Calculated properties

N12-SX predicts that CaMgO4 in P21/c (P-1 order with 67% unlike pairs) (remark: doubtful: it includes the strain energy of another functional's geometry) has a configurational energy (P21/c ordering taken as zero) of 0.175 meV/atom.

PET-MAD-S 1.6+D3(BJ) (machine-learned potential) predicts that trigonal disodium hexafluorotitanate (Na2TiF6) in P-31m, #162 has a ΔHf of -3.5 eV per atom.

r2SCAN predicts that rhombohedral Ir3CuAl3 in R3m, #160 has a V/N of 14 Å^3/atom.

TASK predicts that VReSe3Te in Pm has a density of states within about 0.2 eV of the Fermi energy of 0.269 states/eV per atom.

In the lab, unstrained Pt0.5Ni0.5 (alloy, disordered fcc, Fm-3m) shows a band gap of 0 eV (a metal, no gap). r2SCAN gives orthorhombic NiPt in Amm2, #38 ([001] axis strained uniaxially by -0.5%) a theoretical band gap of 0.0 eV.

PBEsol+D3(BJ) predicts that tetragonal BaCa2GaO4F in I4/mcm, #140 (remark: doubtful: it includes the strain energy of another functional's geometry) has a ΔHf of -3.1 eV per atom.

PBEsol gives cubic titanium trialuminide (TiAl3) in Fm-3m, #225 a reflectance at 589 nm of 73.10 %, a refractive index at 589 nm of 1.732, an optical constant k at λ = 589 nm of 4.276, a refractive index at 193 nm of 0.479 and an optical constant k at λ = 193 nm of 2.625.

HSE06 predicts that trigonal Sn4CGe3 in P3m1, #156 has a ΔHf of 0.5 eV per atom.

HSE12s predicts that tetragonal ZrHf2N in P4/nmm, #129 has a lowest ω_opt(Γ) (< 0 if imaginary) of 69.42 cm⁻¹.

GW (G0W0@HSE06) predicts that orthorhombic SnBrI in Pnma, #62 has a theoretical direct band gap of 3.627 eV.

N12 predicts that orthorhombic CdCoF5 in Immm, #71 (AFM, alternating (001) planes) has a density of states within about 0.4 eV of the Fermi energy of 0.527 states/eV per atom, a maximum local spin moment of 2.460 μ_B and a total energy with respect to the ferromagnetically initialised solution of -14.53 meV per Co atom.

LDA gives monoclinic ordered Sc0.75Al0.25N in C2/m, #12 a theoretical band gap of 0.2 eV.

PET-OMat-S+D3(BJ) (machine-learned potential) gives orthorhombic Ag2SiSeTe2 in Cmc21, #36 (+0.8% (100) biaxial strain) a strain energy of 0.472 meV/atom and an average in-plane stress (tensile positive) of 0.343 GPa.

WC gives monoclinic BaSrPb2S4 in P2/m, #10 a theoretical direct band gap of 1.599 eV.

r2SCAN+D3(BJ) predicts that trigonal Sc3TeS2 in P-3m1, #164 (under 3 GPa pressure) has a lattice parameter a of 3.706 angstrom, a c of 21.48 angstrom, a volumetric mass density of 4.246 g/cc, an average distance from each atom to its closest neighbor of 2.645 angstrom, a shortest center-to-vertex distance in the Te coordination polyhedron of 2.846 angstrom and a longest Te–neighbour distance in the first coordination sphere of 2.906 angstrom.

HSE06 predicts that tetragonal MgCd2HgS4 in I-42m, #121 ([100] axis strained by +1.6%, remaining dimensions unchanged) has a theoretical band gap of 2.2 eV.